First-principles data

Task: estimate the r2SCAN+rVV10 result for AtCuIn31P31 [Cm].
Answer: calculated density 4.86 g/cm^3 and signed distance to the hull of all other phases (positive above) 27 meV per atom

Q: What does r²SCAN give for C6K2N8O [Fddd]?
A: The calculated density is 2.21 g/cm^3, the signed distance to the hull of all other phases (positive above) is 61 meV per atom and the cohesive energy is 5.51 eV atom⁻¹.

Task: estimate the r²SCAN result for O3SbSc [Pnma].
Answer: calculated density 5.55 g/cm^3, signed distance to the hull of all other phases (positive above) 154 meV per atom and cohesive energy 5.50 eV atom⁻¹

Task: estimate the r²SCAN result for CuHgTi2 [P4mm].
Answer: calculated density 9.09 g/cm^3, cohesive energy 3.55 eV atom⁻¹ and total density of states (TDOS) at EF 0.469 per eV per atom

Task: estimate the r2SCAN+rVV10 result for AsBePSn [I2_12_12_1].
Answer: calculated density 4.66 g/cm^3, signed distance to the hull of all other phases (positive above) 5 meV per atom and cohesive energy 3.76 eV atom⁻¹

Task: estimate the r²SCAN result for Ge7Ni18Si2 [R3m].
Answer: calculated density 8.59 g/cm^3, signed distance to the hull of all other phases (positive above) 5 meV per atom, cohesive energy 4.78 eV atom⁻¹ and total density of states (TDOS) at EF 0.26 per eV per atom

Task: estimate the r2SCAN+U+rVV10 result for MnO5S [C2/c].
Answer: calculated density 3.64 g/cm^3 and signed distance to the hull of all other phases (positive above) 102 meV per atom

Task: estimate the r2SCAN+rVV10 result for Sr3Th6Sn2Bi3Sb4 [P31m].
Answer: calculated density 8.03 g/cm^3, signed distance to the hull of all other phases (positive above) 12 meV per atom, cohesive energy 4.89 eV atom⁻¹ and total density of states (TDOS) at EF 0.24 per eV per atom

Q: What does r²SCAN give for Zr3SnO8 [Cmm2]?
A: The calculated density is 6.32 g/cm^3 and the cohesive energy is 6.81 eV atom⁻¹.

Task: estimate the r²SCAN result for AlP [Pbca].
Answer: calculated density 2.24 g/cm^3, signed distance to the hull of all other phases (positive above) 77 meV per atom and cohesive energy 4.17 eV atom⁻¹
Experiment gives AlP (F-43m) a cohesive energy of 193 kcal/mol (four-coordinate structure). Experiment gives AlP (cubic, F-43m) a density of 2.4 g/cm³ (300 K).

Task: estimate the r²SCAN result for Li2ZnF4 [P4122].
Answer: calculated density 3.60 g/cm^3 and cohesive energy 4.08 eV atom⁻¹

Task: estimate the r²SCAN result for Ni9Ge4B2 [I-42m].
Answer: calculated density 8.56 g/cm^3, signed distance to the hull of all other phases (positive above) 11 meV per atom, cohesive energy 4.93 eV atom⁻¹ and total density of states (TDOS) at EF 0.37 per eV per atom